Simulation summary

- rhombohedral CdZn2In2O6 (R3m): r²SCAN (remark: doubtful: it includes the strain energy of another functional's geometry) ΔH_f -1.6 eV per atom
- tetragonal Sb2Sr2CaZn2O8 (I4/mmm): r2SCAN+rVV10 ΔH_f -2.0 eV per atom